Compound & Space group & System & Theory & Computed band gap [eV] \\
\hline
In2Al2P3As & R3m, #160 & +3% isotropic strain within the (0001) plane & optB86b-vdW & 0.7 \\